Calculated properties

According to DFT (r2SCAN), the tetragonal ZnCu₂Pt (1 0 0) surface in P4/mmm (PtCu termination above CuZn) has an electron work function of 5.07 eV.

According to DFT (r2SCAN), the orthorhombic Rh₃Y₂Ge₅ (0 1 0) surface in Ibam (Ge termination above Rh) has an electron work function of 4.12 eV.

According to DFT (r2SCAN), the (001) surface of LaCo2Ge2 in I4/mmm (ending in Ge over 2 Co) has an electron work function of 4.87 eV.

At the DFT (r2SCAN) level, the (10-11) surface of Ti6AlSi in P-6m2 (ending in TiSi over TiAl) shows an electron work function of 3.89 eV.

According to DFT (r2SCAN), the monoclinic NaGe₆As₆ (1 0 1̄) surface in C2/m (As (out of GeAs) termination above As, Na, Ge, Ge, Ge (out of GeAs) and As) has an electron work function of 3.62 eV.

According to DFT (r2SCAN), the orthorhombic InRh₂Y₂ (0 1 1) surface in Immm (a half-occupied layer of In termination above Rh) has an electron work function of 3.86 eV.

According to DFT (r2SCAN), the L21 AlZrCu₂ (1 1 1) surface (Cu termination above Al) has an electron work function of 3.69 eV.

According to DFT (r2SCAN), the (101) surface of CoP in Pnma (ending in P over P and 2 Co) has an electron work function of 5.40 eV.